Computed values

formula; space group; method; remark; compression modulus [GPa]
calcium ruthenium nickel germanide (Ca2RuNiGe2); P-4m2, #115; HISS; -; 68
tantalum vanadium nitride (TaVN2); Pmma, #51; MACE-MPA-0 (machine-learned potential); -; 308
In2Ga4PSb5; P3m1, #156; SevenNet-l3i5+D3(BJ) (machine-learned potential); -; 42
HfZr2S4Se2; Cm, #8; rVV10; -; 37
intermetallic Zr2HfGa5; I4mm, #107; PET-OMat-S (machine-learned potential); doubtful: the cell is unstable against strain in DFT; 102
Nb4B2SnGe; P-6m2, #187; PET-MAD-S 1.6 (machine-learned potential); -; 159
Sr5Sb2OTe; P4/mmm, #123; HSE06; -; 40
PbRuTeO6; P312, #149; PBEsol; -; 100
nickel tungsten fluoride (NiWF6); R-3, #148; PET-OMat-S (machine-learned potential); -; 24
intermetallic NbNiIrPt; Pmmm, #47; PET-OMat-S (machine-learned potential); -; 251
yttrium gold nickel germanide (YAuNiGe2); I-4m2, #119; PBEsol; -; 121
CaLa2TiO6; C2/m; PBEsol; -; 141